We ran r²SCAN on the Cs₂Te₃(100) surface (Immm) (t_film = 4.4 Å) and found that its CBM depth below vacuum is 2.3 eV.